Q: What does DFT-r2SCAN give for cleavage through a sheet of Sn on Rh sites in the (111) plane of Rh (Fm-3m) (4.0 Sn per nm² or 1 per 4 primitive cells of the plane, neutral cell, cut between atomic planes 2.19 Å apart) (remark: this method missed its lab check)?
A: The change in relaxed cleavage energy per tin atom (energy of segregation from the crystal to the cleaved surface, negative means embrittlement) is -1.25 eV and the relaxed (W_sep − W_sep,pure)/W_sep,pure is -17.6 %.